First-principles data

crystal  symmetry  functional  calculated min. direct gap (G0W0, incl. SOC) [eV]  calculated ΔE$_g$ (direct minus fundamental, SOC-corrected G0W0) [eV]
LaVO$_4$  I4$_1$/a  G₀W₀@r2SCAN (with r2SCAN's spin-orbit coupling added)  5.23  0.11